quartz (SiO2) [No. 154], V_{O}–C_{Si} center, charge -2, atom: Si with 3 O at 1.66 to 1.71 Å and 1 C at 1.82 Å, 1.3 Å from the defect by DFT-r2SCAN -> Si Bader charge q (ground state) 2.94 e, Δq_Bader(Si) relative to the pristine bulk -0.29 e
underdense amorphous InGaZnO4 of density 4.75 g/cm³, Ga atom (bonded to 4 O at 1.83 to 1.85 Å), defect-free, melt-quenched sample 2 by r2SCAN with semicore states (remark: such values missed their lab check; a learned potential made the glass) -> ⁷¹Ga QCC (C_Q) -12.2 MHz
reaction AlH(hfac)* → Al(hfac)* + H* on Ru(0001), hfac: hexafluoroacetylacetonate by RPBE//rev-vdW-DF2 (remark: this method puts whole depositions too far uphill) -> reaction energy with each species adsorbed separately -0.19 eV
monoclinic HfO2, vanadium incorporated on the Hf sublattice, spin magnetic moments of 1 and 0 μB in charge states +2 and +1, respectively by HISS (remark: the same atoms are lower as another defect; the host itself traps this carrier about as well; this method missed its lab check) -> (+1/+2) charge transition level above the VBM 0.79 eV, (+1/+2) charge transition level below the CBM 5.79 eV